asymmetric 33.6° grain boundary (-2 -13 5)/(-3 -3 2) (Σ33) in CsCl-type NiAl; DFT-PBEsol (remark: not checked against measurements); grain boundary energy 1.21 J/m^2
asymmetric 35.4° grain boundary (1 -4 1)/(-11 -4 5) (Σ27) in CsCl-type IrAl; PBEsol + Landauer transport (remark: the same calculation in r2SCAN missed its lab check on pure metals' clean boundaries; may not be converged); resistance-area product 7.40 fΩ m²; mean electron reflectance 70.8 %; specific Landauer conductance (per unit area) 0.09558 ×10¹⁵ S/m²
Si0.75Ge0.25(001)-2×1 with H surface coverage, in-plane lattice constant fixed to that of Si (ε = −1.0%), reaction H* + H* → H2(g) (recombinative desorption) at the two atoms of one dimer (Si-H and Ge-H), 2.36 nm² cell; ωB97M-V//r2SCAN+rVV10 with a CCSD(T) cluster correction (remark: r2SCAN+rVV10 missed its lab check on barriers; a higher saddle may lie on the way; one random arrangement of the alloy; other bonds change too; the surface rearranged as it relaxed); E_act 2.53 eV; energy barrier of the reverse surface reaction, from adsorbed products 0.71 eV
polar orthorhombic (Pca21) Hf0.5Zr0.5O2 with Tb on 12.5% of the cation sites and compensating vacancies on 3.12% of the O sites, stress-free, one quasi-random Hf14Zr14Tb4O62 cell, single domain, axis 1 the long one and 3 along the polarization as counted from fluorite; hybrid DFT (HSE06) (remark: not checked against measurements; functionals disagree widely); piezoelectric constant e33 -0.54 C/m2
α-cristobalite SiO2(101) with 4.9 single silanols per nm², C atom (in C2H8NSi; bonded to 3 H and N; one of 2 alike) of the adsorbed product of the step O-SiH(NMe2)2* → O-SiH2(NMe2)* + MeN=CH2 (earlier: SiH(NMe2)3 binds at O-H and loses NMe2 as HNMe2), coverage 0.61 per nm²; r2SCAN ΔSCF on r2SCAN+rVV10 geometries (remark: its lab check passed, but had no case like this; the product may have lower forms); carbon 1s ionisation energy referred to the adsorbate-free surface's vacuum level after calibration against a single measured line 291.39 eV
elementary step SiCl3F* → SiCl2F* + Cl* at the Co/Si-terminated (100) surface of CoSi; r2SCAN+rVV10//rev-vdW-DF2 (remark: not checked against measurements; the slab's lower magnetic state isn't used); reaction energy at infinite separation of the adsorbed species -1.15 eV
Ru2Al3 [I4/mmm], F trapped at a vacancy of Al, the lowest of the inequivalent Al sites, F next to 4 Al and 1 Ru, including the vacancy's formation, F taken from F2 gas, removed Al referred to the pure element; PBEsol on rescaled r2SCAN geometries (remark: not checked against measurements); solution energy without ZPE correction 1.22 eV; zero-point-corrected dissolution energy (zero-point term from r²SCAN) 1.23 eV
Si2N2O [Cmc21], Zn on Si's site, charge -1, spin 1/2, about C1 symmetry; DD-PBE0 on HSE06 geometries; total nitrogen spin population 0.93 electrons; total oxygen spin population 0.04 electrons; total silicon spin population 0.01 electrons; total zinc spin population 0.01 electrons
polar orthorhombic (Pca21) HfO2 with Ce on 12.5% of the cation sites, with the dopants filling adjacent cation planes in turn, normal to the polar phase's c axis, stress-free, Hf28Ce4O64 cell, single domain, axis 1 the long one and 3 along the polarization as counted from fluorite; DFT-PBEsol (remark: not checked against measurements); piezoelectric strain constant d33 -2.4 pm/V; piezoelectric strain constant d31 -2.0 pm/V; piezoelectric strain constant d32 -2.2 pm/V; piezoelectric strain constant d15 -1.5 pm/V; piezoelectric strain constant d24 7.5 pm/V; effective d33,f of a film clamped by its substrate, along c -3.83 pm/V
bare Si(100), with buckled dimers (p(2×2)), surface Si atom (bonded to 3 Si, and to Cl of the adsorbate; 0.3 Å below the adsorbate-free surface's top heavy atom) beside reacted SiH2Cl2 (split into ClH2Si (on Si) and Cl (on Si)), coverage 0.85 per nm²; PBEsol ΔSCF on r2SCAN+rVV10 geometries (remark: its lab check passed, but had no case like this; other products may be lower); silicon 2p3/2 ionisation energy referred to the adsorbate-free surface's vacuum level after calibration against a single measured line 105.12 eV; Si 2p3/2 CLS relative to the substrate component 0.78 eV
amorphous 5:1:6 indium-gallium-zinc oxide, O atom (of those within 4 Å) whose 1s level changes most at an O vacancy (charge +2); LAK with a full core hole on r2SCAN geometries (remark: such values missed their lab check; a learned potential made the glass; some sites aren't minima in HSE06; some sites include a lasting rearrangement of the glass); centre of gravity of the oxygen K-edge X-ray absorption from 528 to 548 eV, with 1 eV broadening and the energy scale set by the measured ZnO peak, largest of 16 site values 538.83 eV; dispersion (1 s.d.) of oxygen K-edge X-ray absorption centroids across 16 sites 0.26 eV; avg. O K-edge XAS ΔE_onset (16 sites, ref. same atom without defect) -0.45 eV; O K-edge XANES onset shift vs. the same atom without the defect (min of 16 sites) -1.34 eV; change in onset energy of an atom's O K-edge absorption on introducing the defect, highest of 16 sites -0.01 eV; O K-edge onset shift std. dev. (1σ, 16 sites) 0.39 eV
bare Au(111), ordered monolayer of the thiol C2H6S (R-SH → RS* + ½ H2, R = ethyl); optB88-vdW on rev-vdW-DF2 geometries (remark: not checked against measurements; without the metal adatoms that real thiolates bind; without the herringbone reconstruction; a small difference, which magnifies errors); differential reaction energy per molecule from 3.92 to 4.58 molecules/nm² (negative = favorable) -0.9 eV; differential reaction energy per molecule from 4.58 to 5.49 molecules/nm² (negative = favorable) 0.2 eV
adsorption system of C2H6 on hydroxylated HfO2(-111) (monoclinic phase), 2.3 terminal and 2.3 bridging OH nm^-2, coverage 0.76 per nm², intact; RPBE-D3//r2SCAN+rVV10 (remark: not checked against measurements); binding energy to the surface (negative if bound) -0.30 eV
TiSi2(111) surface reaction SiH2Cl2* → SiH2Cl* + Cl* (C54 structure, Si-terminated slab, 17.6 at./nm² of preadsorbed Ti), 1.36 nm² cell; harmonic transition-state theory on r2SCAN+rVV10//rev-vdW-DF2 (remark: the same calculation in rev-vdW-DF2 missed its lab check on clean surfaces' barriers; the program warned about an electronic state; an adsorbed state may be short-lived; no saddle, as the path falls straight to the products; may be too fast, as any rise to the separated fragments isn't counted; a reactant or product has no intact minimum; further bonds break past the saddle); log10 kb (s⁻¹ per site, unit coverages) at 300 °C -23.8
bare Mo(110), reaction Ru(tmm)(CO)3 → Ru(tmm)(CO)2* + CO* (Ru(tmm)(CO)3 = tricarbonyl(trimethylenemethane)ruthenium) at a full inhibitor layer of butylphosphonic acid (bound by BuPO3H2 → PC4H10O3* + ½ H2; 5.9 per nm²), 1.54 nm² cell, gas at 10 Pa; transition-state theory on rev-vdW-DF2//r2SCAN+rVV10 (remark: not checked against measurements; a surface atom is drawn up, over an unknown barrier; from a constrained structure, not a true saddle; its electronic state is in doubt; the inhibitors move aside, over an unknown barrier; with estimated vibrations); log10 of the rate constant from the adsorbed state in s⁻¹ at 250 °C -88.4
gadolinium substituted on the hafnium site at the 180° domain wall on (010) in ferroelectric Pca2_1 Hf0.5Zr0.5O2, with the tetragonal pattern reversed and the polar layers in register, which is locally Pbca, cations ordered in planes that alternate along c, charge -1, defect at (0, 0, 0) of the non-polar parent's cell, one defect per 53 Å² of wall; r2SCAN+rVV10 (remark: not checked against measurements; uncorrected for its images' field, which can attract the wall); Eb to the domain wall (positive if attractive) 0.051 eV; abs(E_domain 1 − E_domain 2) of the defect 0.000 eV
α-ThSi2-type lanthanum digermanide [I41/amd, tetragonal], r2SCAN structure; r2SCAN + Boltzmann transport with a constant relaxation time (remark: this method missed its lab check on Hall coefficients for a constant mean free path); ordinary RH at 295 K (H ∥ a, low-field limit, negative if electron-like) -1.94 ×10⁻¹⁰ m³/C; weak-field ordinary Hall constant at 295 K for a c-axis field (positive if hole-like) -8.35 ×10⁻¹⁰ m³/C; low-field ordinary Hall constant at 295 K, averaged over field directions (positive if hole-like) -4.07 ×10⁻¹⁰ m³/C
SiMe3(NMe2) adsorbed on bare rutile TiO2(110), coverage 0.87 per nm², intact; RPBE-D3//r2SCAN+rVV10 (remark: not checked against measurements; depends on the slab's thickness); binding energy to the surface (negative if bound) -1.11 eV
amorphous 2:1:3 indium-gallium-zinc oxide, metal atom (of those within 4 Å) whose 1s level changes most at interstitial H (charge +1); LAK ΔSCF on r2SCAN geometries (remark: not checked against measurements; a learned potential made the glass); 1σ scatter in ΔEB(In 3d) over 4 sites where the atom is In 0.49 eV
a free-standing (101) film of 8 cation layers cut from polar orthorhombic (Pca21) ZrO2, polar axis c, bare; one-shot HSE06 on r2SCAN+rVV10 orbitals and geometries (remark: not checked against measurements); polymorph energy of the bulk from which the slab was cut, measured from the monoclinic (P21/c) bulk 62.4 meV per cation
AlN(0001) (top-layer Al sites: 75% Al-NH2, 25% Al-NH3), etch step *Al + *NH2 + HI(g) → *Al-I + NH3(g) (HI turning NH2 into NH3), 1.00 nm² cell; r2SCAN+rVV10 (remark: other bonds change too; the polar slab has an unscreened field); length of the newly formed Al–I bond in the product 2.70 Å
silyl-transfer reaction SiH2Cl2 + SiHCl3 → SiH2ClSiCl3 + HCl in the gas phase; ωB97M-V//ωB97X-D3(BJ) (remark: not checked against measurements); enthalpy of reaction at 298 K 101.2 kJ mol⁻¹; free enthalpy of reaction ΔrG at 100 °C and 1 bar 105.0 kJ mol⁻¹; free enthalpy of reaction ΔrG at 200 °C and 1 bar 106.7 kJ mol⁻¹; free enthalpy of reaction ΔrG at 300 °C and 1 bar 108.3 kJ mol⁻¹; free enthalpy of reaction ΔrG at 400 °C and 1 bar 110.0 kJ mol⁻¹
hexagonal niobium disilicide (NbSi2) [P6222, hexagonal], freestanding (0001) thin film (t = 0.44 nm), 2 atomic layers, 300 K, current along [11-20]; PBEsol + non-self-consistent spin-orbit coupling on rescaled r2SCAN geometries (remark: not checked against measurements); Sharvin conductance per unit width 3.64 G₀/nm; area-normalized ballistic conductance 0.644 ×10¹⁵ S/m²; ballistic conductance per area normalized to the bulk value 1.79; CRTA conductivity divided by the bulk value at identical τ 2.29
Al(CH3)F2* → Al(CH3)F* + F* on Rh(211); optB88-vdW//rev-vdW-DF2 (remark: this method puts whole depositions too far uphill); reaction energy at infinite separation of the adsorbed species 0.77 eV
B-ditantalum pentoxide, point defect H_O, on the 8f site with 2 Ta neighbours at a mean 1.92 Å; DFT (r2SCAN); number of unpaired electrons in the +1 charge state 0.0; number of unpaired electrons in the 0 charge state 1
gas-phase dissociation Sn(O)Me2 → Sn(O)Me + CH3; ωB97M-V//ωB97X-D3(BJ) (remark: not checked against measurements); bond dissociation energy at 0 K 2.31 eV
CNH2* → NH2* + C* on Ru(0001); harmonic transition-state theory on RPBE//rev-vdW-DF2; log10 of the forward rate constant in s⁻¹ at 200 °C -0.3; log10 of the forward rate constant in s⁻¹ at 300 °C 2.2; log10 of the forward rate constant in s⁻¹ at 400 °C 3.9; log10 kb (s⁻¹ per site, unit coverages) at 300 °C 1.4
InGaZnO4 in a low-density amorphous state at 4.75 g/cm³, Zn atom (neighbours O at 1.89, 2.04, 2.04 and 2.14 Å; nearest metal Ga at 2.70 Å), defect-free, quenched sample 8; r2SCAN ΔSCF (remark: not checked against measurements; a learned potential made the glass); EB(Zn 2p) − ⟨EB(Zn 2p, defect-free film)⟩ 0.56 eV
breakdown of Al(CH3)2Cl2 already adsorbed on Al/Rh-terminated RhAl(110) into Al(CH3)Cl2* and CH3*; rev-vdW-DF2 (remark: this method puts whole depositions too far uphill); reaction energy at infinite separation of the adsorbed species -0.51 eV
tetragonal copper dialuminide (CuAl2) [I4/mcm, tetragonal], (111)-oriented surface, outer planes as cut: Al/Cu2/Al/Al2 at depths of 0.0/0.2/0.4/1.0 Å, axes: 6.0 × 6.0 × 4.9 Å; rev-vdW-DF2 (remark: not checked against measurements); surface energy γ (at mid-range chemical potentials) 1.4 J/m^2; surface energy γ (Al-poor limit) 1.3 J/m^2; surface energy γ (Al-rich limit) 1.4 J/m^2
amorphous In-Ga-Zn oxide (In:Ga:Zn = 4:1:1), In atom (with a share of the trapped electrons; neighbours O at 2.13, 2.18, 2.25 and 2.30 Å; nearest metal In at 2.84 Å; 4.41 Å from the defect) at interstitial H (charge -1; as a hydroxyl; nearest metals In at 2.4 Å, In at 2.5 Å, In at 2.8 Å, In at 2.9 Å and In at 2.9 Å); HSE06 ΔSCF on r2SCAN geometries (remark: not checked against measurements; a learned potential made the glass; it may ionize in a larger cell; metals trap two of the electrons, and in HSE06 such forms are almost never as stable as charge +1; includes a lasting rearrangement of the glass; without the cell's charged background, about 0.2 eV higher per unit of positive charge); EB(In 3d) − ⟨EB(In 3d, defect-free film)⟩ -0.31 eV
CH3NC(CH3)O + O → CH3C(O)NCH2 + OH reaction with all species adsorbed on Ir(111); rev-vdW-DF2; C-H bond length in the transition state (breaking bond) 1.38 Å; TS H···O distance (bond formation) 1.35 Å; ν_imag of the transition state (magnitude, slab frozen) 1478 cm^-1; net charge on the adsorbate at the saddle point (Bader partitioning) -0.99 e; zero-point energy correction to the forward activation energy -0.17 eV